Simulation summary

Q: What does DFT (r2SCAN) give for HfTiSi2 (Pmn21)?
A: The N(EF) is 0.23 per eV per atom.

Task: estimate the DFT (r2SCAN) result for LaCuPb (P6₃/mmc).
Answer: N(EF) 0.16 per eV per atom

Task: estimate the DFT (r2SCAN) result for Ba₂In₂Sn₅ (P4/mmm).
Answer: N(EF) 0.50 per eV per atom

Task: estimate the DFT (r2SCAN) result for Sr₃PtCu (P2₁/m).
Answer: N(EF) 0.57 per eV per atom

Task: estimate the DFT (r2SCAN) result for Ca2RhSn8 (P4/mmm).
Answer: N(EF) 0.25 per eV per atom

Task: estimate the DFT (r2SCAN) result for Hf4NbPd3 (P4/mmm).
Answer: N(EF) 0.98 per eV per atom

Q: What does DFT (r2SCAN) give for YNiC₂ (Amm2)?
A: The N(EF) is 0.27 per eV per atom.

Q: What does DFT (r2SCAN) give for Li₃SmBi₂ (P3̄m1)?
A: The N(EF) is 0.026 per eV per atom.

Q: What does DFT (r2SCAN) give for Ag₂Au₃Zn₂ (C2/m)?
A: The N(EF) is 0.24 per eV per atom.

Q: What does DFT (r2SCAN) give for FePt₂ (C2/m)?
A: The N(EF) is 0.71 per eV per atom.

Q: What does DFT (r2SCAN) give for A15 V₃Pd?
A: The N(EF) is 0.87 per eV per atom.

Q: What does DFT (r2SCAN) give for SrInGe (Pnma)?
A: The N(EF) is 0.27 per eV per atom.

Q: What does r2SCAN+rVV10 give for TiAsTe₄ (C2/m)?
A: The N(EF) is 0.44 per eV per atom.

Q: What does DFT (r2SCAN) give for Y₂Cu₅Ga₃ (Ibam)?
A: The N(EF) is 0.49 per eV per atom.

Task: estimate the DFT (r2SCAN) result for Au₈In₂Sb (C2/m).
Answer: N(EF) 0.28 per eV per atom

Task: estimate the DFT (r2SCAN) result for Ag₆AuBi (P6̄m2).
Answer: N(EF) 0.25 per eV per atom

Q: What does DFT (r2SCAN) give for MgZrAu2 (Fm-3m)?
A: The N(EF) is 0.46 per eV per atom.

Task: estimate the DFT (r2SCAN) result for Y₂Zn₅Al₃ (Ibam).
Answer: N(EF) 0.33 per eV per atom

Q: What does DFT (r2SCAN) give for NiRh₂ZnC (P4/mmm)?
A: The N(EF) is 0.13 per eV per atom.

Task: estimate the DFT (r2SCAN) result for BaIr₄Ge₆ (Fmm2).
Answer: N(EF) 0.15 per eV per atom

Task: estimate the DFT (r2SCAN) result for Ba₂HfVS₆ (Fm3̄m).
Answer: N(EF) 0.62 per eV per atom

Task: estimate the DFT (r2SCAN) result for Ba₂Mg₆Au₃ (P6̄2m).
Answer: N(EF) 0.56 per eV per atom

Q: What does DFT (r2SCAN) give for V6WAl (Amm2)?
A: The N(EF) is 1.21 per eV per atom.

Q: What does DFT (r2SCAN) give for PuNi₅ (P6/mmm)?
A: The N(EF) is 0.92 per eV per atom.